Computed values

Compound, Case, Theory, Remark, Result
Q³ α-cristobalite SiO2(101) surface (4.9 SiOH nm⁻²), "band of the C-H stretch of CH3 bonded to C (mixed with the antisymmetric C-H stretch of CH2 bonded to C and Zn; one mode per cell) at the reacting site after the step Hf-O-H* + ZnEt2 → Hf-O-ZnEt* + C2H6 (earlier: HfCl4 binds at O-H and loses Cl as HCl, then H2O replaces the grafted group's Cl with OH, releasing HCl (three times)), cell covering 1.6 square nanometres", PBEsol, another conformer than in r2SCAN+rVV10; the product may have lower forms, avg. bond length (stretching bonds) 1.104 Å
amorphous InGaZnO4 with 6.9 OH per nm², "band of the Ga-O stretch of OH bonded to Ga (mixed with the bend of OH bonded to two Zn; the lower in wavenumber of 2 such; 2 modes per cell) at the reacting site before the step O-H* + WF6 → O-WF5* + HF, 1.2 nm² cell", PBEsol, "one small patch, and a learned potential made the glass", avg. bond length (stretching bonds) 1.829 Å
bare Ru(0001), "band of the antisymmetric C-H stretch of CH3 bonded to N (2 modes per cell) at the reacting site before the step NMe2* → NMe* + CH3* (earlier: NMe2 is adsorbed alone), 1.0 nm² cell", r2SCAN+rVV10, -, avg. bond length (stretching bonds) 1.098 Å; Cartesian harmonic force constant k coupling the two atoms along their bond 28.5 eV/Å²
"Si(100)-(2×1), with one H on each dimer atom", "band of the C-C stretch of CH bonded to two C and Ru (mixed with the bend of CH bonded to two C and Ru; the higher in wavenumber of 2 such; 2 modes per cell) at the reacting site after the step Si-H* + RuCp2 → Si-Ru(C5H5)* + CpH, 1.2 nm² cell", PBEsol, the product may have lower forms, avg. bond length (stretching bonds) 1.436 Å
amorphous HfO2 with 6.7 OH/nm², "band of the O-H stretch of OH bonded to two Hf (the lower in wavenumber of 2 such; one mode per cell) at the reacting site after the step O-HfCl3* + H2O → O-HfCl2(OH)* + HCl (earlier: HfCl4 binds at O-H and loses Cl as HCl), cell covering 1.2 square nanometres", r2SCAN+rVV10, "one small patch, and a learned potential made the glass; the product may have lower forms", avg. bond length (stretching bonds) 0.968 Å; Cartesian harmonic force constant k coupling the two atoms along their bond 47.2 eV/Å²
amorphous Si3N4 surface terminated with 4.3 NH2 and 4.3 NH groups per nm², "band of the C-H stretch of CH3 bonded to N (the highest in wavenumber of 3 such; 2 modes per cell) at the reacting site after the step N-H* + Hf(NMe2)4 → N-Hf(NMe2)3* + HNMe2, cell covering 1.2 square nanometres", r2SCAN+rVV10, "one small patch, and a learned potential made the glass; the product may have lower forms", avg. bond length (stretching bonds) 1.093 Å; Cartesian harmonic force constant k coupling the two atoms along their bond 29.5 eV/Å²
hydroxylated α-Al2O3(0001) surface with 15.3 bridging OH groups per nm², "band of the Si-O stretch of O bonded to two Al and Si (one mode per cell) at the reacting site after the step O-H* + O-SiMe2(NMe2)* → (O)2SiMe2* + HNMe2 (earlier: SiMe2(NMe2)2 binds at O-H and loses NMe2 as HNMe2), cell covering 1.4 square nanometres", rev-vdW-DF2, the product may have lower forms, avg. bond length (stretching bonds) 1.663 Å